Simulation summary

reaction Ru(CH2CHCHCH2)(PhEt)* → Ru(CH2CHCCH2)(PhEt)* + H* on Ru(10-15), PhEt: ethylbenzene
functional: harmonic transition-state theory on r²SCAN+rVV10//rev-vdW-DF2
remark: the same calculation in rev-vdW-DF2 missed its lab check on barriers
lg(k_fwd/s⁻¹) at 200 °C: 6.5
lg(k_fwd/s⁻¹) at 300 °C: 7.5
lg(k_fwd/s⁻¹) at 400 °C: 8.3
lg(k_rev/s⁻¹) at 300 °C, site-normalised, unit coverages: -6.5
log10 γ at 300 °C, γ = reaction probability per gas-surface collision: 0.0

gas-phase ligand exchange between CuI and AlH3 to form CuH and AlH2I
functional: collision-limit rate theory on ωB97M-V//ωB97X-D3(BJ)
remark: not checked against measurements; no saddle was found, and the real rate may be far lower; the pair may be trapped as a complex
log₁₀ of the upper-bound fraction of reactive collisions at 100 °C (infinite-pressure limit): -1.6
log₁₀ of the upper-bound fraction of reactive collisions at 200 °C (infinite-pressure limit): -1.3
log₁₀ of the upper-bound fraction of reactive collisions at 300 °C (infinite-pressure limit): -1.0
log₁₀ of the upper-bound fraction of reactive collisions at 400 °C (infinite-pressure limit): -0.9

Ta-site Cu in amorphous Ru37Ta37N26, average over sites
functional: r2SCAN
remark: not checked against measurements; a learned potential made the glass; some hops don't start from their lowest state; some hops differ from the host atom's; only 2 sites gave a value; sites were chosen for an easy hop of the host's atom
impurity–vacancy binding energy with a neighboring V_Ta (positive values mean attraction): -0.49 eV
vacancy-hop activation energy relative to Ta self-diffusion (migration barrier difference minus binding energy): -0.69 eV

bare (111) surface of Cu2O, ordered monolayer of the sulfonic acid C4H10O3S (R-SO3H → RSO3* + H*, R = butyl, H* on a surface anion), areal density 3.23 nm⁻², 1-molecule supercell
functional: optB88-vdW on rev-vdW-DF2 geometries
remark: not checked against measurements; a non-stoichiometric surface may be more stable; includes a rearrangement of the surface
ΔE_rxn per molecule (vs uncoated surface + gas, negative if favourable): -2.61 eV

a-InGaZnO4 with OH coverage of 6.9 nm⁻², Cl atom (in Cl4Si2; bonded to Si; one of 4 alike) of the adsorbed product of the step O-H* + O-Si(SiCl3)Cl2* → (O)2Si(SiCl3)Cl* + HCl (earlier: Si2Cl6 binds at O-H and loses Cl as HCl; SiCl3 = trichlorosilyl), adsorption density 0.86 nm⁻²
functional: r²SCAN ΔSCF on r²SCAN+rVV10 geometries
remark: not checked against measurements; one small patch, and a learned potential made the glass; the surface is metastable, as it has a lower form; the product may have lower forms
ΔEB(Cl 2p3/2) relative to Si-bonded Cl in Si2Cl6 gas: -1.23 eV
initial-state contribution to the chlorine 2p3/2 chemical shift from chlorine bonded to silicon in Si2Cl6 vapour: -0.48 eV
final-state component ΔE_final of the Cl 2p3/2 shift from Cl bonded to Si in Si2Cl6 gas: -0.75 eV

bare NiSi(010), in the setting Pnma, whose b is the shortest axis, B atom (in BCl2; bonded to 2 Cl, and to 2 Si of the surface) of reacted BCl3 (split into BCl2 (on Ni and Si) and Cl (on Si)), coverage 0.89 per nm²
functional: RPBE ΔSCF on r²SCAN+rVV10 geometries
remark: its lab check passed, but had no case like this; the thin slab distorts; the surface is metastable, as it has a lower form; other products may be lower
EB(B 1s) (EF = 0, calibrated to one experimental line): 189.82 eV

a-Si3N4 with 4.3 NH2 sites and 4.3 NH sites per nm² of surface, surface Si atom (bonded to 4 N; 3.6 Å below the adsorbate-free surface's top heavy atom) beside intact adsorbed ZrCp(NMe2)3, adsorption density 0.86 nm⁻²
functional: HSE06 ΔSCF on r²SCAN+rVV10 geometries
remark: its lab check passed, but had no case like this; one small patch, and a learned potential made the glass; the surface is metastable, as it has a lower form; partly dissociated, with a bond stretched by over 18%; a bond of the surface opens
Si 2p3/2 core-level binding energy (CLBE, from the surface's pre-adsorption vacuum level, aligned to one measured peak): 105.34 eV
Si 2p3/2 core-level shift with respect to the substrate line: 0.07 eV

AlN (P63mc), Ca on Al's site at the inversion domain boundary of the type IDB* on (10-10), charge -1
functional: HSE06 on r²SCAN geometries
remark: not checked against measurements
E_seg at the site nearest the fault plane, negative for binding: -0.130 eV

methylated amorphous SiO2 with 2.8 Si-CH3/nm² and 1.4 OH/nm² (model of SiOCH), bis(ethylcyclopentadienyl)ruthenium adsorbed on a full inhibitor layer of hexamethyldisilazane (bound by SiMe3(NHSiMe3) + H* → SiC3H9* + SiC3H11N; 0.7 per nm²), lateral cell area: 1.45 nm²
functional: transition-state theory on optB88-vdW//r²SCAN+rVV10
remark: not checked against measurements; one patch of a glass that a learned potential made; the slab may have a lower form; with estimated vibrations
Arrhenius activation energy for molecular desorption (250 °C): 0.85 eV
base-10 logarithm of the rate constant for desorption of the intact molecule in s⁻¹ at 150 °C: 8.0
base-10 logarithm of the rate constant for desorption of the intact molecule in s⁻¹ at 250 °C: 10.0
base-10 logarithm of the rate constant for desorption of the intact molecule in s⁻¹ at 350 °C: 11.3

Cu substituting for Al at the asymmetric 31° grain boundary (-5 -3 4)/(-3 2 1) in θ-CuAl2, lowest arrangement found, 1.81 antisite atoms per nm²
functional: LAK + Landauer transport
remark: the same calculation in r2SCAN missed its lab check on pure metals' clean boundaries
resistance–area product (RA): 1.08 fΩ m²
mean electron reflectance with the (-5 -3 4) grain as the incident side: 50.8 %
mean electron reflectance with the (-3 2 1) grain as the incident side: 49.3 %
Landauer conductance per unit cross-sectional area: 0.4638 ×10¹⁵ S/m²

F_O in amorphous In-Ga-Zn-O (In:Ga:Zn = 5:1:6), O site, d(Zn–O) = 1.90, 1.93 Å and d(In–O) = 2.09 Å in the defect-free cell
functional: HSE06 (relaxed in HSE06)
remark: a learned potential made the glass; not checked against measurements; one site in one model; includes a lasting rearrangement of the glass
reaction energy for filling the oxygen vacancy with ½F2 (charge state 0 → +1, Fermi level at the CBM, negative if favorable): -4.58 eV
reaction energy for filling the oxygen vacancy with ½F2 (charge state +2 → +1, Fermi level at the CBM, negative if favorable): -4.35 eV

perovskite SrTiO3 with 1 Bi for Sr and 1 Na for Sr in 4 formula units, lowest arrangement found, stress-free, space group Pm, pseudocubic axes a ≤ b ≤ c
functional: LDA
remark: the same calculation in r2SCAN+rVV10 missed its lab check; the cell is polar, so this may be a frozen ferroelectric's response; omits the quantum motion that keeps real SrTiO3 non-polar
soft TO mode frequency for E ∥ a: 76 cm-1
polar soft-mode frequency ωSM along b: 82 cm-1
soft phonon frequency for polarization along c: 76 cm-1
soft-mode share of the a-axis lattice permittivity: 0.21
fractional soft-mode contribution to ε_ion along b: 0.26
soft-mode fraction of the ionic dielectric constant along c: 0.28

a-In-Ga-O (cation ratio In:Ga = 2:1), O atom (bonded to 3 In and 1 Ga; 3.51 Å from the defect) at an O vacancy holding one H (charge +1; as H on metal; the missing O was bonded to 1 In and 2 Ga; nearest metals Ga at 2.1 Å, Ga at 2.5 Å, In at 3.1 Å, Ga at 3.2 Å and Ga at 3.6 Å)
functional: LAK on r²SCAN geometries
remark: such values missed their lab check; a learned potential made the glass
¹⁷O quadrupolar coupling constant C_Q: 3.06 MHz

(Ca, Ge)-codoped w-AlN with Ca on 4.17% and Ge on 4.17% of cation sites, no applied stress, one SQS realization with cell contents Al44Ca2Ge2N48
functional: r²SCAN+rVV10
remark: not checked against measurements
lattice parameter a: 3.131 Å
c: 5.012 Å

tetragonal rutile SnO2, K_{i} defect, each chemical potential set to the energy per atom of the pure element
functional: rev-vdW-DF2 with HSE06 band edges
remark: a lower state may be missing; not checked against measurements
formation energy with the Fermi level at midgap: 2.63 eV
energetically most favorable charge state, Fermi level halfway between VBM and CBM: 1 e

product complex of the gas-phase ligand exchange Nb((CH3)3CN)(N(CH3)2)3 + Al(CH3)3 → Nb((CH3)3CN)(N(CH3)2)2(CH3) + Al(N(CH3)2)(CH3)2, spin singlet
functional: PW6B95-D3(BJ)//ωB97X-D3(BJ)
remark: not checked against measurements
298 K enthalpy referenced to the isolated reactants: -154.9 kJ mol⁻¹

anatase TiO2, (101) film at -2% biaxial strain, space group C2/m
functional: r²SCAN+rVV10
remark: not checked against measurements
relative contribution of O orbitals to the VB edge: 0.97
proportion of the conduction band edge derived from titanium states: 0.98

interstitial Co in amorphous SiO2, charge: +1, configurational average over supercells
functional: r2SCAN
remark: a learned potential made the glass
Bader charge of Co at the migration saddle point: 0.82 e
total spin moment at the transition state (TS) of the hop: 2 μB
nearest-neighbour distance of Co at the migration saddle point: 2.10 Å
strain energy of the amorphous host at the migration saddle point: 0.59 eV

exit-channel complex of the gas-phase NbCl5 + AlH(CH3)2 → NbHCl4 + Al(CH3)2Cl ligand exchange, spin singlet
functional: PW6B95-D3(BJ)//ωB97X-D3(BJ)
remark: not checked against measurements
298 K enthalpy referenced to the isolated reactants: -141.9 kJ mol⁻¹

crystalline InGaZnO4 (R3m) at a substitutional Sb doping level of 1.4×10²¹/cm³ (Zn-site fraction 11.1%), layered Ga/Zn ordering, periodically repeated neutral impurities, r2SCAN lattice of the pure host crystal, spin-orbit coupling not included
functional: TASK on r²SCAN geometries
remark: the same calculation in HSE06 missed its lab check
BM shift (undoped host, RBA, same electron density n): 1.265 eV
optical effective mass for the same electron doping modeled by a rigid Fermi-level shift in the undoped host: 0.476 m₀
unscreened plasma energy of the undoped host in the rigid-band approximation at the same electron concentration: 1.99 eV

polar orthorhombic (Pca21) HfO2 with La on 6.25% of the cation sites and F on 3.12% of the anion sites, stress-free, one quasi-random Hf30La2O62F2 cell, single domain, axis 1 the long one and 3 along the polarization as counted from fluorite
functional: r2SCAN
remark: not checked against measurements
elastic stiffness coefficient c44 (Voigt notation): 89 GPa
elastic stiffness coefficient c55 (Voigt notation): 79 GPa
elastic stiffness coefficient c66 (Voigt notation): 119 GPa

MoO2I2* dissociation to MoOI2* + O* over the hexagonal MoSi2(10-11) surface with Si termination
functional: harmonic transition-state theory on optB88-vdW//rev-vdW-DF2
remark: the same calculation in rev-vdW-DF2 missed its lab check on barriers; it probably has a faster way to split
lg(k_fwd/s⁻¹) at 200 °C: 6.4
lg(k_fwd/s⁻¹) at 300 °C: 7.6
lg(k_fwd/s⁻¹) at 400 °C: 8.4
lg(k_rev/s⁻¹) at 300 °C, site-normalised, unit coverages: 2.0
log10 γ at 300 °C, γ = reaction probability per gas-surface collision: 0.0

amorphous oxide with a metal composition of In:Ga:Zn = 2:3:1, Zn atom (neighbours O at 1.88, 1.91, 2.09 and 2.18 Å; nearest metal Ga at 2.90 Å; 5.64 Å from the defect) at an O vacancy holding one H (charge 0; as H on metal; the missing O was bonded to 1 In and 2 Ga; nearest metals In at 2.0 Å, Zn at 2.2 Å, In at 3.1 Å, Ga at 3.2 Å and Ga at 3.2 Å)
functional: r2SCAN
remark: a learned potential made the glass; this form is never the stable one in HSE06
s-projected atomic spin population (PAW sphere): 0.007 electrons
l = 1 projected spin population in the atom's PAW augmentation sphere: 0.019 electrons
l = 2 spin population in the atom's PAW augmentation sphere: 0.030 electrons

the reaction chain-C6* → CCCC* + C2* on Si-terminated PtSi(011) (axes b < a < c), chain-C6: a chain of bare carbon atoms
functional: optB88-vdW//rev-vdW-DF2
remark: not checked against measurements
ΔE of reaction with adsorbates at infinite separation: 0.94 eV

baddeleyite-type HfO2, Nb_{Hf} defect, defect charge +1, conc. 1E20 cm-3, temp. 300 K, relaxation-time approx., w/o free-carrier scattering
functional: r²SCAN + T-matrix and Boltzmann transport
remark: this method missed its lab check on dopants that give free carriers; the defect's scattering is probably a little low; the host's anharmonic force constants fit less well than usual
phonon frequency at 50% cumulative lattice thermal conductivity: 2.3 THz
phonon mean free path at 50% cumulative thermal conductivity: 42 nm

AlH3(N(CH3)3)* → AlH3* + N(CH3)3* on the Rh(111) surface
functional: optB88-vdW//rev-vdW-DF2
remark: the same calculation in rev-vdW-DF2 missed its lab check; it probably has a faster way to split
activation barrier relative to the adsorbed reactant: 1.45 eV
apparent activation energy relative to the gas-phase reactant: -2.38 eV

amorphous oxide with a metal composition of In:Ga:Zn = 1:3:2, O atom (bonded to 2 Ga and 2 Zn at 1.91 to 2.01 Å), quenched, defect-free, sample ID 3
functional: LAK on r²SCAN geometries
remark: such values missed their lab check; a learned potential made the glass
¹⁷O quadrupolar coupling constant C_Q: -2.35 MHz

gaseous BEtCl, name: chloro(ethyl)boron
functional: ωB97X-D3(BJ)
zero-point energy correction: 1.877 eV

clean (100) surface of TiN, O atom (bonded to Ti of the surface) of reacted N2O (split into N2 (on Ti) and O (on Ti)), adsorption density 0.86 nm⁻²
functional: r²SCAN ΔSCF on r²SCAN+rVV10 geometries
remark: its lab check passed, but had no case like this; other products may be lower
EB(O 1s) (EF = 0, calibrated to one experimental line): 528.95 eV

vapor-phase elimination of atomic H from MoH2Cl2 to give MoHCl2
functional: ωB97M-V//ωB97X-D3(BJ)
remark: not checked against measurements
bond dissociation energy (BDE) at 0 K: 2.47 eV

wurtzite-type AlN with yttrium substituted on 16.7% of the cation sites, film orientation (0001), +3% biaxial strain, Al40Y8N48 simulation cell, one quasi-random structure
functional: PBEsol
remark: the same calculation in r2SCAN+rVV10 missed its lab check
ε∞ (E ⊥ c): 5.21
ε∞ parallel to c: 5.38

polar o-phase (Pca21) Hf0.5Zr0.5O2 (001) film with 6 layers of metal ions and vacuum on both sides, 1 OH⁻ attached to the positive polar surface and 1 H⁺ to the negative one per 53 Å², 1×2 in-plane supercell, polar c axis, Hf planes alternating with Zr planes
functional: LDA on r²SCAN+rVV10 geometries
remark: not checked against measurements; sensitive to the arrangement of H
vacuum level difference between the polar faces (positive minus negative): 1.00 eV